{"compound": "Y2ScIn3Te6", "space_group": "No. 12", "method": "HSE06+SOC", "undoped Seebeck coefficient (third, 300 K) [μV/K]": -23, "undoped Seebeck coefficient (third, 600 K) [μV/K]": -27, "undoped Seebeck coefficient (third, 900 K) [μV/K]": -24}